* Eu₂ON (P4/mmm, No. 123): r2SCAN meta-GGA net moment 3.2 μB/atom
* KMnCl₃ (Pnma, No. 62): r²SCAN+U+rVV10 net moment 0.0 μB/atom
* Fe₂O₃ (C2/c, No. 15): r²SCAN+U+rVV10 net moment 0.0 μB/atom; vs observed: Fe2O3 (γ, defect spinel, Fd-3m): saturation moment per atom = 0.5 μB
* Mn₂CrOsO₆ (R3, No. 146): r²SCAN+U net moment 0.4 μB/atom
* MnIrF₆ (P1̄, No. 2): r²SCAN+U net moment 0.0 μB/atom
* SrPdSn₂Bi (I4mm, No. 107): r2SCAN meta-GGA net moment 0.0 μB/atom
* Li₃BiO₄ (I4/mmm, No. 139): r2SCAN meta-GGA net moment 0.0 μB/atom
* ordered Cs₀.₅Li₀.₅Cl (P4̄m2, No. 115): r²SCAN+rVV10 net moment 0.0 μB/atom